| Formula | Functional | C-H distance in the transition state (breaking bond) [Å] | Magnitude of the transition state's imaginary frequency (rigid slab) [cm-1] | Net Bader charge on the adsorbate in the transition state [e] | Zero-point correction to the forward barrier [eV] |
|---|---|---|---|---|---|
| the reaction CH3CH2CH* → CH3CH2C* + H* on N-terminated ε-TaN(10-11) | rev-vdW-DF2 | 1.60 | 777 | -1.13 | -0.11 |